Computed values

According to r2SCAN, tetragonal Sc$_4$CoAg$_3$ in P4/mmm has a local magnetic moment on Co of 1.48 μ_B.
At the r2SCAN level, orthorhombic Ni$_2$MnGe in Cmcm shows a local magnetic moment on Ni of 0.30 μ_B, a local magnetic moment on Mn of 3.80 μ_B and a local magnetic moment on Ge of -0.04 μ_B.
At the r2SCAN level, MnCo3Ge2 in P-3m1 shows a local magnetic moment on Mn of 3.33 μ_B.
At the r2SCAN level, orthorhombic MnFe$_4$Si$_3$ in Amm2 shows a local magnetic moment on Mn of 3.17 μ_B.
According to r²SCAN+U+rVV10, monoclinic InCrCl$_4$ in C2/c has a local magnetic moment on Cr of 2.71 μ_B.
At the r2SCAN level, rhombohedral YbU$_4$N$_5$ in R-3m shows a local magnetic moment on Yb of 0.41 μ_B.
At the r2SCAN level, tetragonal LaNi$_2$ in I4$_1$/amd shows a local magnetic moment on Ni of 0.14 μ_B.
According to r²SCAN+U+rVV10, trigonal TlGeVBr$_6$ in P312 has a local magnetic moment on V of 1.91 μ_B.
According to r2SCAN, tetragonal Fe$_4$Al in I4/m has a local magnetic moment on Fe of 2.69 μ_B and a local magnetic moment on Al of -0.12 μ_B.
At the r²SCAN+rVV10 level, trigonal Ce$_2$GeCl$_2$ in P-3m1 shows a local magnetic moment on Ce of 0.99 μ_B and a local magnetic moment on Ge of -0.04 μ_B.
According to r2SCAN, NiPdPt2 in P4/mmm has a local magnetic moment on Ni of 1.11 μ_B, a local magnetic moment on Pd of 0.28 μ_B and a local magnetic moment on Pt of 0.39 μ_B.
According to r²SCAN+U, triclinic Cs$_2$NiPu$_3$O$_{12}$ in P-1 has a local magnetic moment on Ni of 1.64 μ_B.
At the r2SCAN level, Rh2FeIn in Fm-3m shows a local magnetic moment on Rh of 0.58 μ_B and a local magnetic moment on Fe of 3.49 μ_B.
According to r²SCAN+U, orthorhombic CsCeCrO$_4$ in Imma has a local magnetic moment on Ce of 0.11 μ_B and a local magnetic moment on Cr of 2.50 μ_B.
At the r2SCAN level, AgBiCuO4 in Imma shows a local magnetic moment on Cu of 0.63 μ_B.
According to r²SCAN+rVV10, Cs4MnSe4 in Ccce has a local magnetic moment on Mn of 3.14 μ_B and a local magnetic moment on Se of -0.07 μ_B.
At the r²SCAN+rVV10 level, tetragonal Ce$_2$BiN in P4/nmm shows a local magnetic moment on Bi of -0.04 μ_B and a local magnetic moment on N of -0.06 μ_B.
According to r²SCAN+U, trigonal NaAgMoCl$_6$ in P-31c has a local magnetic moment on Mo of 1.48 μ_B.
According to r²SCAN+U+rVV10, monoclinic In$_2$TiCl$_5$ in Cm has a local magnetic moment on Ti of 0.81 μ_B.
According to r²SCAN+U, Mn(SO4)F in P-1 has a local magnetic moment on F of 0.05 μ_B.
According to r2SCAN, cubic TiFe$_3$ in Fm-3m has a local magnetic moment on Ti of -0.99 μ_B.
According to r²SCAN+rVV10, monoclinic Cs$_2$CePa$_2$Se$_6$ in C2/m has a local magnetic moment on Ce of 1.07 μ_B and a local magnetic moment on Pa of 1.22 μ_B.
At the r²SCAN+U level, Li3MoCl6 in P-31c shows a local magnetic moment on Mo of 2.15 μ_B.
At the r2SCAN level, orthorhombic Ti$_3$Mn in Cmcm shows a local magnetic moment on Mn of -3.26 μ_B.